Calculated properties

Compound; Symmetry; System; Theory; Remark; Result
O/Pt(111) adlayer; -; 4.2 oxygen atoms per square nanometer; r²SCAN+rVV10 on rescaled rev-vdW-DF2 geometries; the same calculation in rev-vdW-DF2 missed its lab check on pure metals; mean adsorption energy per O atom (O taken from gaseous H2O minus H2, negative if exothermic) 1.21 eV
(001) surface of SnF4; -; reaction Sn(N2H4)* + 4 F* → Sn vacancy + SnF4(N2H4)(g) at a top Sn atom (originally bonded to 6 F), surface unit cell of 1.65 nm²; rev-vdW-DF2//r²SCAN+rVV10; not checked against measurements; desorption energy of the etch product 3.89 eV
In replacing Si near the interface of an amorphous SiO2 layer on amorphous InGaZnO4; -; 0.9 Å into the amorphous SiO2 from interface 2, at a site bonded to 4 O, Fermi level at the VBM of amorphous InGaZnO4, against tetragonal In and Si; r2SCAN; "one site in one model; includes a wider rearrangement of the stack; not checked against measurements"; "formation energy (charge 0) 5.58 eV; formation energy (charge -1) 5.68 eV"
6-layer stack of BN in Ab Bc Ab Bc Ca Ab stacking; -; stacking written from the bottom layer up, anion sites capitalized; LDA; not checked against measurements; "mean electrostatic potential at layer 2's atoms minus layer 1's (from the bottom) 157.3 mV; mean electrostatic potential at layer 3's atoms minus layer 2's (from the bottom) -136.7 mV; mean electrostatic potential at layer 4's atoms minus layer 3's (from the bottom) 142.6 mV; mean electrostatic potential at layer 5's atoms minus layer 4's (from the bottom) 147.8 mV; mean electrostatic potential at layer 6's atoms minus layer 5's (from the bottom) 131.3 mV"
Mo3Si; Pm-3n; Li on Si's site, rich limits set by the pure elements or spontaneous vacancies, ignoring other compounds; RPBE on r²SCAN geometries; not checked against measurements; "solution energy (Mo-rich, Li from bulk Li) 0.74 eV; solution energy (Si-rich, Li from bulk Li) 1.96 eV"
cubic yttria; Ia-3; tin dopant on an yttrium site, Y site, CN = 6 (O), d_avg = 2.28 Å, M = 0 μB (q = +1), 1 μB (q = 0); r2SCAN; one charge is never the lowest (negative U); "mass-weighted displacement ΔQ between the charge states (+1/0) 1.94 amu^½ Å; largest displacement of an atom between the charge states (+1/0) 0.17 Å"
amorphous In-Ga-Zn oxide (In:Ga:Zn = 10:1:1); -; "In atom (neighbours O at 2.11, 2.17, 2.21 and 2.43 Å; H at 1.74 Å; nearest metal Ga at 3.09 Å; 1.74 Å from the defect) at an O vacancy with one H 2.5 Å away (charge -1; as H on metal; the missing O was bonded to 3 In and 1 Ga; the metals nearest to the vacant site are Ga at 1.6 Å, In at 2.1 Å, In at 2.2 Å, In at 2.4 Å and In at 3.6 Å)"; HSE06 ΔSCF on r²SCAN geometries; "not checked against measurements; a learned potential made the glass; the structure isn't a minimum in HSE06; metals trap two of the electrons, and in HSE06 such forms are almost never as stable as charge +1; without the cell's charged background, about 0.2 eV higher per unit of positive charge"; core-level In 3d binding-energy shift (relative to its element's mean in the defect-free film) 0.25 eV
non-crystalline In–Ga–Zn oxide with [In]:[Ga]:[Zn] = 1:3:6; -; "In atom (bonded to 6 O; 2.99 Å from the defect) at interstitial H (charge +1; as a hydroxyl; nearest metals Zn at 2.3 Å, Zn at 2.4 Å, Zn at 2.5 Å, Zn at 2.6 Å and In at 2.8 Å)"; r2SCAN; "not checked against measurements; a learned potential made the glass; includes a lasting rearrangement of the glass; without the cell's charged background, about 0.2 eV higher per unit of positive charge; with the core hole its sign may differ"; "initial-state In 1s binding-energy shift (relative to its element's mean in the defect-free film) -0.49 eV; initial-state In 1s binding-energy shift (relative to the same atom without the defect) -0.51 eV"